Computed values

Crystal, Method, Remark, Inverse interface capacitance 1/Ci (ions frozen) [m²/F], ΔEOT (frozen ions) [angstrom]
SiO2 (001) (P41212)/cubic TiN (100), r²SCAN+rVV10, an idealized interface; this method failed its lab check, 3.9, 1.3
Fm-3m BaF2(111) on Fm-3m Pt(111), r²SCAN+rVV10, an idealized interface; this method failed its lab check, 0.3, 0.1